* amorphous InGaZnO_x (In/Ga/Zn molar ratio 1/1/4), Zn atom (bonded to 5 O; 3.67 Å from the defect) at an O vacancy (charge 0; the missing O was bonded to 1 Ga and 2 Zn; nearest metals Ga at 1.5 Å, Zn at 1.7 Å, Zn at 2.2 Å, Zn at 3.1 Å and Zn at 3.2 Å): DFT-r2SCAN (remark: not checked against measurements; a learned potential made the glass; with the core hole its sign may differ) initial-state Zn 1s binding-energy shift (relative to its element's mean in the defect-free film) 0.12 eV, initial-state Zn 1s binding-energy shift (relative to the same atom without the defect) 0.00 eV
* non-crystalline In-Ga oxide of metal composition In:Ga = 1:5, Ga atom (bonded to 4 O; 3.70 Å from the defect) at interstitial H (charge -1; as H on metal; nearest metals Ga at 1.6 Å, Ga at 2.9 Å, In at 3.4 Å, In at 3.4 Å and Ga at 3.5 Å): DFT-r2SCAN (remark: such values missed their lab check; a learned potential made the glass; usually not the lowest form at this charge) quadrupole coupling C_Q of ⁷¹Ga 11.4 MHz, field-gradient asymmetry η 0.62
* SiO2 on the polar faces of GaN, Si atom (bonded to 3 O at 1.57 to 1.67 Å and 1 N at 1.80 Å; 2.1 Å from the defect's centre; 1.1 Å into the amorphous SiO2 from the interface at the N face (000-1) of GaN) at an O vacancy (charge +2; 1.3 Å into the amorphous SiO2 from the interface at the N face (000-1) of GaN) in a stack: PBEsol ΔSCF on HSE06 geometries (remark: atoms' shifts narrowly missed their lab check; one small model of the interface; includes a wider rearrangement of the stack; the frozen core made Si's shifts 12% too large in test molecules) core-level Si 2p binding-energy shift (relative to the mean line inside the amorphous SiO2 without the defect) 0.04 eV, initial-state part of the Si 2p shift (relative to the mean line inside the amorphous SiO2 without the defect) 0.64 eV, final-state (screening) part of the Si 2p shift (relative to the mean line inside the amorphous SiO2 without the defect) -0.60 eV
* amorphous phase of GeO₂, one Ar atom, at one cell's bottleneck, in a ring of 8 Ge and 8 O atoms, centred 2.09 Å from the nearest atom of the undisturbed glass, closest contact Ar to O 2.60 Å, at the transition state: r2SCAN+rVV10 (remark: a learned potential made the glass) Bader charge of Ar 0.00 e, largest displacement of an atom of the glass 0.67 Å, strain energy of the glass 0.54 eV
* the aqueous cleavage of the In-O bond of In(OH)F(H2O)-OIn(OH)2(H2O) (a cluster model of In2O3) by F⁻, 3 further explicit waters, etchant at 1 mol/L, a path on which the metal first binds the new group: PBE0-D3(BJ)/SMD//B3LYP-D4 (remark: this method missed its lab check; includes the metal's uptake of water; the metal may hold too few waters; forms with a further bridge, which can be much lower, were left out) Gibbs energy of the reactant complex relative to the separated reactants (25 °C) -37.0 kJ/mol
* a shorted capacitor of polar (Pca21) Hf0.5Zr0.5O2 (001) between Ti-ended TiN(111) electrodes, 8 cation planes thick, ordered alloy, rock-salt TiN strained to fit the film, abrupt single-domain model, polarization counted from cubic fluorite, with Hf in place of all the outermost cations at its top interface, at the top electrode: TASK on r2SCAN+rVV10 geometries (remark: the same calculation in r2SCAN+rVV10 missed its lab check; includes any change in the interface's bonding) change in the electron barrier on polarization switching (pointing away from the electrode minus toward it) -0.16 eV
* clean Co(0001), ordered monolayer of the alkyne C8H6 (R-C≡CH → RCC* + ½ H2, R = phenyl), coverage 3.81 molecules nm⁻², 2 per surface cell: BEEF-vdW on rev-vdW-DF2 geometries (remark: not checked against measurements; uncertain by about 0.2 μB) change in the ferromagnetic slab's spin moment on coating -1.1 μB per molecule
* polar orthorhombic hafnium dioxide (Pca2₁), complex formed by an Y dopant on a Hf site and a F dopant on an O site, charge -1, spin 1/2, on the O site with 3 Hf at a mean 2.10 Å, about C1 symmetry, nucleus: O with 3 Hf at 2.05 to 2.17 Å and 1 Y at 2.91 Å, 2.17 Å from the atom with the most spin: r2SCAN on HSE06 geometries (remark: this charge is never the stable one; the electron may be partly the host's own; in a test radical the isotropic part was over 25% off the all-electron value) isotropic ¹⁷O hyperfine coupling a -16.5 MHz, axial ¹⁷O hyperfine coupling b (A∥ = a + 2b) -5.79 MHz
* non-crystalline In-Zn oxide of metal composition In:Zn = 1:3, O atom (neighbours Zn at 1.96 Å (which has 4 O), In at 2.08 Å (5 O), In at 2.15 Å (6 O), Zn at 2.26 Å (4 O)), quenched structure 5, no defects, broadening of 1 eV, energy axis shifted so the ZnO peak matches experiment: r2SCAN with half a core hole (remark: such values missed their lab check; a learned potential made the glass) onset of the O K-edge absorption (where the cross-section reaches 0.25 Mb) 531.31 eV, centroid of the O K-edge absorption (over 528 to 548 eV) 538.24 eV, peak energy of the O K-edge absorption (1st of 3 peaks) 534.3 eV, peak energy of the O K-edge absorption (2nd of 3 peaks) 537.5 eV, peak energy of the O K-edge absorption (3rd of 3 peaks) 541.1 eV
* gaseous GaMe(OiPr), name: isopropoxo(methyl)gallium: G0W0@ωB97X-D3(BJ)//ωB97X-D3(BJ) (remark: not checked against measurements) binding energy of occupied level 19 (counted from the highest, with levels of like energy grouped) 25.8 eV, binding energy of occupied level 20 (counted from the highest, with levels of like energy grouped) 25.8 eV, binding energy of occupied level 21 (counted from the highest, with levels of like energy grouped) 29.9 eV
* o-HfO₂ (Pca2_1) anion-doped with S on 3.12% of the anion sublattice, unstressed, Hf₃₂O₆₂S₂ simulation cell, uniform polarization switching through a tetragonal intermediate structure: r2SCAN+rVV10 (remark: this method missed its lab check; the tetragonal structure is distorted; real films switch at far lower fields) intrinsic coercive field from the path's steepest slope (forward) 19.8 MV/cm, intrinsic coercive field from the path's steepest slope (backward) 21.8 MV/cm
* cubic ordered ZnSe₀.₂₅S₀.₇₅ (P-43m), C dopant on a Se site, ordered alloy: r2SCAN with HSE06 band edges (remark: such peaks were too low in GaN) emission peak if radiative (hole capture at charge -2) 1.30 eV